- post-reaction complex of the gas-phase protolysis PtF6 + (CH3)2NNH2 → Pt(CH3N(CH3)NH)F5 + HF, triplet spin state: ωB97X-D3(BJ) S_rel (298 K, 1 bar, separated reactants as zero) -128.8 J/(mol K), overall charge on the first reactant's atoms by Hirshfeld (stockholder) partitioning -0.54 e, net spin population on the first reactant fragment 1.09